DFT results

GaAlN2 [P3m1] was studied in rev-vdW-DF2, where its magnetization M equals 0.0 μ_B/atom.